Simulation summary

## zinc-blende cadmium(II) telluride, vacant cadmium site adjacent to interstitial hydrogen, charge -1, atom: Te with 3 Cd at 2.78 to 2.79 Å, 2.6 Å from the defect
PBEsol ΔSCF on r2SCAN geometries results
remark: such values missed their lab check, which had only other elements
core-level Te 3d binding-energy shift (relative to the perfect crystal): -0.63 eV

## ZB gallium monoarsenide, gallium on the arsenic site adjacent to tellurium incorporated on the arsenic sublattice, charge -1, atom: Te with 4 Ga at 2.64 to 2.74 Å, part of the defect
HSE06 ΔSCF on r2SCAN geometries results
remark: such values missed their lab check, which had only other elements; one k-point can split like atoms by about 0.3 eV
core-level Te 3d binding-energy shift (relative to Te on As's site at charge +1): -0.58 eV